Crystal  Case  Theory  Remark  net Bader charge on the O atom involved in the reaction at the transition state [e]  net Bader charge on the Si atom involved in the reaction at the transition state [e]  net Bader charge on the C atom involved in the reaction at the transition state [e]
a-SiO2 with 4.1 F atoms/nm²  etch step (*O)2SiF2 + CF3(g) → (*O)SiF2(CF3) + *O• (CF3• breaking the Si-O back bond, from the Si side), 1.45 nm² cell, site where one silicon atom initially has bonds of 1.56 and 1.58 Å to fluorine and 1.60 and 1.61 Å to oxygen and loses the 1.61 Å bond  r²SCAN+rVV10  one patch of a glass that a learned potential made; one site of one small amorphous model; the surface is metastable, as it has a lower form; charges from the smooth valence density  -0.94  3.16  1.30